Computed values

With DFT-r2SCAN, we obtain for a (116) slab of In3CuPd2Ti3Li2 (space group I-4m2) a surface energy of 1.6 J/m^2. Calculations on a (110) slab of alpha-ThSi2-type LaSi2 with DFT-r2SCAN yield a surface energy of 0.8 J/m^2. Calculations on a (201) slab of LuS2 (space group Pnma) with r²SCAN+rVV10 yield a surface energy of 0.7 J/m^2. With r²SCAN+U, we obtain for a (001) slab of MgNiTiO9P2 (space group Pnma) a surface energy of 1.0 J/m^2.